With PBEsol, we obtain for the band of the O-H stretch of OH bonded to Si (one mode per cell) at the reacting site after the step O-HfBr3* + H → O-HfBr2* + HBr (earlier: HfBr4 binds at O-H and loses Br as HBr) on α-cristobalite SiO₂(101) surface with 4.9 single silanol groups per nm² (1.6 nm² cell) (remark: such values missed their lab check in r2SCAN+rVV10; the product may have lower forms) a harmonic wavenumber of 3704 cm-1.